| Crystal | Space group | System | Theory | Result | measured |
|---|---|---|---|---|---|
| C2 Te1 Zn5 | No. 189 | (0001)-plane biaxial strain: -3% | GGA-PBE | energy relative to the unstrained cell 15.23 meV/atom; mean in-plane stress, positive in tension -4.963 GPa | - |
| cubic BaCl$_{2}$ | No. 225 | - | r²SCAN | bulk modulus 33 GPa | BaCl2 (Pnma): bulk modulus = 47.2 GPa |
| In1 N4 Sc2 Y1 | No. 99 | - | GW (G0W0@PBEsol) | calculated smallest direct gap 1.262 eV | - |
| SnGeS4 | - | sheet, -1% uniaxial strain in its plane, at right angles to a shortest lattice vector | HSEsol | calculated smallest direct gap 1.810 eV | - |
| L12 AuCu$_{3}$ | No. 221 | under an applied pressure of 16 GPa | GGA-PBE | density of states within about 0.2 eV of the Fermi level 0.230 states/eV per atom; mean Fermi velocity 8.978 10⁵ m/s | - |
| Al1 Cr4 Cu1 S8 | No. 216 | (111)-plane biaxial strain: -2% | GGA-PBEsol | volume 16.5 Å³/atom | - |
| Mg6AuAg | I4/mmm | - | PBE+D4 | density of states within about 0.4 eV of the Fermi level 0.307 states/eV per atom | - |
| Co1 Ge1 Ru3 Si3 | No. 6 | - | r²SCAN | calculated band gap 0.00 eV | - |